formula, space group, system, theory, remark, E_form [eV]
ThIrSi3, I4mm, "neutral Si-on-Ir antisite, 25-atom cell, from the pure elements", SevenNet-l3i5 (machine-learned potential), -, 3.18
ScIn2Ga3N6, Cm, "neutral N vacancy (site 1 of 6), 36-atom cell, from the pure elements", PET-OMat-S (machine-learned potential), -, 1.42
germanium phosphide (GeP), -, "neutral antisite P on the Ge sublattice (P_Ge) in a sheet, P-rich limit, 48-atom supercell", r²SCAN, -, 1.19
Mg3MnN3, Cmcm, "neutral Mn vacancy (V_Mn), 28-atom host supercell, chemical potentials taken from the elemental phases", BEEF-vdW, doubtful: it includes the strain energy of another functional's geometry, 4.29
SrNbIr2Al, I-4m2, "neutral antisite Al on the Nb sublattice (Al_Nb), 25-atom host supercell, chemical potentials taken from the elemental phases", BLYP, doubtful: it includes the strain energy of another functional's geometry, -0.99
CsTe2O6, Fd-3m, "neutral interstitial H (H_i), 36-atom host supercell, chemical potentials taken from the elemental phases", HSE, doubtful: it includes the strain energy of another functional's geometry, -0.38
YSc4InN6, Pm, "neutral N vacancy (next to 2 In, 3 Sc and 1 Y), 24-atom cell, from the pure elements", SevenNet-0 (machine-learned potential), -, 2.60
PbSnS2, R-3m, "neutral Sn vacancy (V_Sn), 32-atom host supercell, chemical potentials taken from the elemental phases", GGA-PBEsol, -, 1.19
TaPd6Zn, P4/mmm, "neutral C interstitial, 32-atom cell, from the pure elements", r²SCAN, -, 1.56
LaZnF5, C2/c, "neutral F vacancy (V_F) (site 1 of 3), 28-atom host supercell, chemical potentials taken from the elemental phases", SevenNet-0 (machine-learned potential), -, 4.54
ordered PdTe1.5Se0.5, P2_1, "neutral Te self-interstitial (Te_i), 24-atom host supercell, chemical potentials taken from the elemental phases", rev-vdW-DF2, doubtful: it includes the strain energy of another functional's geometry, 2.75
ordered W0.75Mo0.25S0.75Te1.25, P1, "neutral S vacancy (V_S) (site 1 of 3), 24-atom host supercell, chemical potentials taken from the elemental phases", HSE, doubtful: it includes the strain energy of another functional's geometry, 3.57